{"compound": "MoRu3Al2", "space_group": "P4/mmm, tetragonal", "system": "Zn replacing Al, on 1 of 8 sublattice sites", "method": "GGA-PBEsol", "substitutional energy [eV]": 1.6}